When CH7Ga3O (#2) is calculated with HSE06+D3(BJ), the computed minimum direct energy gap is 3.753 eV.

We ran LDA+U on MgO and found that its bulk modulus is 176 GPa. Experiment gives MgO (Fm-3m) a bulk modulus of 162.2 GPa (periclase, adiabatic, ultrasonic).

When MnCo2Pd (P3m1) is calculated with PBEsol (remark: without LO-TO splitting), the maximum zone-center phonon frequency (no LO-TO splitting) is 276 cm⁻¹.

We ran HISS on Nb4TaC5 (I4/m) and found that its DOS near EF (about ±0.2 eV) is 0.279 states/eV per atom.